DFT results

GGA-PBEsol run on Ni2PdSn4 in #166, pressurized to 12 GPa finished: average volume per atom = 17 A^3/atom
r2SCAN meta-GGA run on RbLiCdF6 in P312 finished: ΔEf = -2.1 eV per atom